| crystal | functional | remark | result | lab value |
|---|---|---|---|---|
| SrO(100) (Fm-3m) grown on Ca4P2O(001) (I4/mmm) | r2SCAN+rVV10 with HSE06 band edges | - | ΔEv (SrO relative to Ca4P2O) -2.19 eV; ΔEc (SrO relative to Ca4P2O) 0.554 eV | - |
| MgGeP2(001) (I-42d) grown on CuScO2(11-20) (P6_3/mmc) | r2SCAN+rVV10 with HSE06 band edges | - | ΔEv (MgGeP2 relative to CuScO2) 0.312 eV; ΔEc (MgGeP2 relative to CuScO2) -1.26 eV | - |
| GaN(11-20) (P6_3mc) grown on NdNbO4(010) (C2/c) | r2SCAN+rVV10 with HSE06 band edges | 4f levels left out | ΔEv (GaN relative to NdNbO4) 1.72 eV; ΔEc (GaN relative to NdNbO4) -0.264 eV | - |
| Fm-3m Na2S(110) on I41/a SrAu2O4(112) | r2SCAN+rVV10 with HSE06 band edges | - | ΔEv (Na2S relative to SrAu2O4) 0.631 eV; ΔEc (Na2S relative to SrAu2O4) 1.09 eV | - |
| F-43m InSb(110) on F-43m CdTe(110) | r2SCAN+rVV10 with HSE06 band edges | - | ΔEv (InSb relative to CdTe) 0.735 eV; ΔEc (InSb relative to CdTe) -0.467 eV | the interface of InSb with CdTe: valence band offset 0.87 eV (InSb's edge is the higher) |
| LiBr(100) (Fm-3m) grown on K2HgO2(001) (I4/mmm) | r2SCAN+rVV10 with HSE06 band edges | - | ΔEv (LiBr relative to K2HgO2) -2.46 eV; ΔEc (LiBr relative to K2HgO2) 0.391 eV | - |
| Pca21 Bi2MoO6(100) on P63mc GaN(11-20) | r2SCAN+rVV10 with HSE06 band edges | - | ΔEv (Bi2MoO6 relative to GaN) -0.787 eV; ΔEc (Bi2MoO6 relative to GaN) -0.941 eV | - |
| CdS(10-10) (P6_3mc) grown on MgF2(110) (P4_2/mnm) | r2SCAN+rVV10 with HSE06 band edges | - | ΔEv (CdS relative to MgF2) 4.24 eV; ΔEc (CdS relative to MgF2) -3.20 eV | - |
| P63mc BeO(10-10) on P63/m PrBr3(10-10) | r2SCAN+rVV10 with HSE06 band edges | 4f levels left out | ΔEv (BeO relative to PrBr3) -0.530 eV; ΔEc (BeO relative to PrBr3) 4.75 eV | - |
| BaF2(110) (Fm-3m) grown on ScTaO4(110) (P2/c) | r2SCAN+rVV10 with HSE06 band edges | - | ΔEv (BaF2 relative to ScTaO4) -1.97 eV; ΔEc (BaF2 relative to ScTaO4) 1.07 eV | - |
| Fm-3m MgO(100) on R-3m KSmS2(10-14) | r2SCAN+rVV10 with HSE06 band edges | 4f levels left out | ΔEv (MgO relative to KSmS2) -0.950 eV; ΔEc (MgO relative to KSmS2) 2.65 eV | - |
| ZnSnP2(110) (I-42d) grown on BeTe(110) (F-43m) | r2SCAN+rVV10 with HSE06 band edges | - | ΔEv (ZnSnP2 relative to BeTe) -0.0843 eV; ΔEc (ZnSnP2 relative to BeTe) -0.751 eV | - |
| LaAlO3(110) (Pm-3m) grown on Bi2Te2S(0001) (R-3m) | r2SCAN+rVV10 with HSE06 band edges | - | ΔEv (LaAlO3 relative to Bi2Te2S) -2.21 eV; ΔEc (LaAlO3 relative to Bi2Te2S) 2.43 eV | - |
| GaSe(0001) (P-6m2) grown on MoO3(100) (Pnma) | r2SCAN+rVV10 with HSE06 band edges | - | ΔEv (GaSe relative to MoO3) 2.89 eV; ΔEc (GaSe relative to MoO3) 1.46 eV | - |
| I-42d AgGaTe2(101) on F-43m CdTe(110) | r2SCAN+rVV10 with HSE06 band edges | - | ΔEv (AgGaTe2 relative to CdTe) 0.259 eV; ΔEc (AgGaTe2 relative to CdTe) 0.0263 eV | - |
| BaF2(110) (Fm-3m) grown on Cu2HgSiTe4(110) (I-42m) | r2SCAN+rVV10 with HSE06 band edges | - | ΔEv (BaF2 relative to Cu2HgSiTe4) -4.43 eV; ΔEc (BaF2 relative to Cu2HgSiTe4) 3.71 eV | - |
| Cmcm La3TaO7(110) on Fm-3m CaF2(111) | r2SCAN+rVV10 with HSE06 band edges | - | ΔEv (La3TaO7 relative to CaF2) 3.97 eV; ΔEc (La3TaO7 relative to CaF2) -0.594 eV | - |
| P63mc ZnO(11-20) on Pnma Sb2S3(100) | r2SCAN+rVV10 with HSE06 band edges | - | ΔEv (ZnO relative to Sb2S3) -1.37 eV; ΔEc (ZnO relative to Sb2S3) -0.632 eV | - |
| MnTe(11-20) (P6_3/mmc) grown on Cs2TeCl6(111) (Fm-3m) | r2SCAN+rVV10 with HSE06 band edges | - | ΔEv (MnTe relative to Cs2TeCl6) 1.84 eV; ΔEc (MnTe relative to Cs2TeCl6) -0.284 eV | - |
| BaSnO3(100) (Pm-3m) grown on PbS(100) (Fm-3m) | r2SCAN+rVV10 with HSE06 band edges | - | ΔEv (BaSnO3 relative to PbS) -2.52 eV; ΔEc (BaSnO3 relative to PbS) -0.379 eV | - |
| Na2S(110) (Fm-3m) grown on CdZnTe2(100) (P-4m2) [zincblende (110)] | r2SCAN+rVV10 with HSE06 band edges | - | ΔEv (Na2S relative to CdZnTe2) -1.95 eV; ΔEc (Na2S relative to CdZnTe2) 0.111 eV | - |
| Fm-3m RbF(100) on I41/a BaMoO4(001) | r2SCAN+rVV10 with HSE06 band edges | - | ΔEv (RbF relative to BaMoO4) -0.872 eV; ΔEc (RbF relative to BaMoO4) 1.35 eV | - |
| NaF(100) (Fm-3m) grown on GeF2(011) (P2_12_12_1) | r2SCAN+rVV10 with HSE06 band edges | - | ΔEv (NaF relative to GeF2) -1.54 eV; ΔEc (NaF relative to GeF2) 2.16 eV | - |
| MgAl2O4(110) (Fd-3m) grown on ZnSe(110) (F-43m) | r2SCAN+rVV10 with HSE06 band edges | - | ΔEv (MgAl2O4 relative to ZnSe) -2.79 eV; ΔEc (MgAl2O4 relative to ZnSe) 2.14 eV | - |
| LiTa3O8(110) (C2/c) grown on CdS(110) (F-43m) | r2SCAN+rVV10 with HSE06 band edges | - | ΔEv (LiTa3O8 relative to CdS) -2.15 eV; ΔEc (LiTa3O8 relative to CdS) 0.644 eV | - |
| P42/nmc ZrO2(100) on P63mc GaN(11-20) | r2SCAN+rVV10 with HSE06 band edges | - | ΔEv (ZrO2 relative to GaN) -1.99 eV; ΔEc (ZrO2 relative to GaN) 0.504 eV | the interface of GaN with ZrO2: valence band offset 1 eV (GaN's edge is the higher, film, ZrO2 by atomic layer deposition, XPS), conduction band offset 1.2 eV (ZrO2's edge is the higher, film, ZrO2 by atomic layer deposition, XPS) |
| SrSnO3(010) (Pnma) grown on PbTiO3(100) (P4mm) | r2SCAN+rVV10 with HSE06 band edges | - | ΔEv (SrSnO3 relative to PbTiO3) -1.33 eV; ΔEc (SrSnO3 relative to PbTiO3) -0.612 eV | - |
| NiCl2(0001) (R-3m) grown on CrCl3(0001) (R-3) | r2SCAN+rVV10 with HSE06 band edges | - | ΔEv (NiCl2 relative to CrCl3) 0.203 eV; ΔEc (NiCl2 relative to CrCl3) 0.525 eV | - |
| F-43m CuCl(110) on Ia-3 Y2O3(110) | r2SCAN+rVV10 with HSE06 band edges | - | ΔEv (CuCl relative to Y2O3) 2.42 eV; ΔEc (CuCl relative to Y2O3) -0.898 eV | - |
| KF(100) (Fm-3m) grown on BeSe(110) (F-43m) | r2SCAN+rVV10 with HSE06 band edges | - | ΔEv (KF relative to BeSe) -1.52 eV; ΔEc (KF relative to BeSe) 3.54 eV | - |
| MgO(100) (Fm-3m) grown on ScNiSb(100) (F-43m), lattice match 2 | r2SCAN+rVV10 with HSE06 band edges | - | ΔEv (MgO relative to ScNiSb) -3.42 eV; ΔEc (MgO relative to ScNiSb) 2.91 eV | - |
| P3121 GaAsO4(0001) on P63/mmc MoSe2(0001) | r2SCAN+rVV10 with HSE06 band edges | - | ΔEv (GaAsO4 relative to MoSe2) -3.15 eV; ΔEc (GaAsO4 relative to MoSe2) 0.762 eV | - |